r2SCAN+U, scaled to measurement predicts that Cd$_{2}$Mg$_{3}$Ag$_{2}$I$_{12}$ (space group P2/m) (ion: Mn2+) has an energy of Mn²⁺'s emission from r2SCAN+U of 1.82 eV.
r2SCAN+U, scaled to measurement predicts that ordered Sr$_{0.8}$Ca$_{0.2}$O (space group C2/m) has an energy of Mn²⁺'s emission from r2SCAN+U of 2.11 eV.
r2SCAN+U, scaled to measurement predicts that MgZn4Se5 (space group Pmn21) (ion: Mn2+) has an energy of Mn²⁺'s emission from r2SCAN+U of 1.74 eV.
r2SCAN+U, scaled to measurement gives MgLaSrSbO$_{6}$ (space group P2$_{1}$) an energy of Mn²⁺'s emission from r2SCAN+U of 1.89 eV.
r2SCAN+U, scaled to measurement gives Mg2ZnTeO6 (space group Pna21) (ion: Mn2+, site: Zn) an energy of Mn²⁺'s emission from r2SCAN+U of 2.21 eV.
r2SCAN+U, scaled to measurement predicts that MgBe$_{2}$P$_{2}$O$_{8}$ (space group P2$_{1}$/c) has an energy of Mn²⁺'s emission from r2SCAN+U of 1.87 eV.
r2SCAN+U, scaled to measurement gives GaInCaO$_{4}$ (space group P4$_{1}$22) an energy of Mn²⁺'s emission from r2SCAN+U of 1.61 eV.
r2SCAN+U, scaled to measurement predicts that CdSrB$_{2}$O$_{5}$ (space group C2/c) has an energy of Mn²⁺'s emission from r2SCAN+U of 1.90 eV.